Computed values

| formula | space group | functional | density [g/cm³] | energy above competing phases [meV/atom] | cohesive energy [eV/atom] |
|---|---|---|---|---|---|
| Na3O8P2Tl | C2/m | r2SCAN | 4.52 | -31 | 4.65 |